* interstitial F at the coincidence interface of tetragonal MoSi2(110) with Ti(0001), one solute per 0.71 nm² of interface, lattice-matched at 4:9 surface cells with a 0.1° twist, mismatch strain of 2.8% and 2.5% taken up by Ti: RPBE (remark: the same calculation in r2SCAN missed its lab check; an idealized interface, with no sites tried inside the Ti; the conductor would break within itself first) Rice-Wang change in work of separation per solute atom, solute on the MoSi₂ fracture surface (negative if embrittling) -0.76 eV
* Nb at the Mo(001)/TiN(001) coincidence interface, one solute per 0.79 nm² of interface, lattice-matched at 8:9 surface cells with a 45° twist, mismatch strain of -0.7% and -0.7% taken up by TiN: RPBE (remark: the same calculation in r2SCAN missed its lab check; an idealized interface, with no sites tried inside the TiN) effect of solute on work of separation, per solute atom, Rice-Wang (positive = cohesion-enhancing, negative = embrittling), Mo-side fracture surface carrying the solute 0.33 eV
* Si at the Mo(110)/bcc Ta(110) coincidence interface, one solute per 0.63 nm² of interface, lattice-matched at 9:8 surface cells with a 19.5° twist, mismatch strain of 1.1% and 1.1% taken up by Ta: r2SCAN (remark: this method missed its lab check; an idealized interface, with no sites tried inside the Ta; an atom of the conductor has entered the other material) effect of solute on work of separation, per solute atom, Rice-Wang (positive = cohesion-enhancing, negative = embrittling), Mo-side fracture surface carrying the solute -0.57 eV, W_sep(segregated) − W_sep(clean), solute on the Mo free surface -0.14 J/m2
* interstitial O at the NiAl(110)/Ta-terminated WC-type TaN(0001) interface, one solute per 1.51 nm² of interface, lattice-matched at 13:20 surface cells with a 16.1° twist, mismatch strain of 1.5% and -0.6% taken up by TaN: PBEsol (remark: the same calculation in r2SCAN missed its lab check; an idealized interface, with no sites tried inside the TaN; the conductor would break within itself first) Rice-Wang change in work of separation per solute atom, solute on the TaN fracture surface (negative if embrittling) -2.48 eV